{"formula": "bare (101) surface of anatase TiO2", "case": "ordered monolayer of the sulfonic acid C6H6O3S (R-SO3H → RSO3* + H*, R = phenyl, H* on a surface anion), grafting density 2.58 molecules/nm², 1 per simulation cell", "xc": "rev-vdW-DF2", "remark": "not checked against measurements", "reaction energy per molecule relative to the uncoated surface and gas-phase molecules (negative = favorable) [eV]": -1.97, "areal reaction energy ΔE/A (uncoated surface and gas as reference, ΔE < 0 favorable) [eV/nm²]": -5.1}
{"formula": "bare α-Al2O3(0001)", "case": "ordered monolayer of the carboxylic acid C11H5F17O2 (R-COOH → RCOO* + H*, R = 1H,1H,2H,2H-perfluorodecyl, H* on a surface anion), 2.56 molecules per nm², 1 per cell", "xc": "r2SCAN+rVV10 on rev-vdW-DF2 geometries", "remark": "not checked against measurements", "reaction energy per molecule relative to the uncoated surface and gas-phase molecules (negative = favorable) [eV]": -3.19}